DFT results

Crystal, Symmetry, Functional, Theoretical band gap Eg [eV]
KBa3MgSb3, Pm, HSE, 1.4
K₂LiSb, #63, HSE, 1.4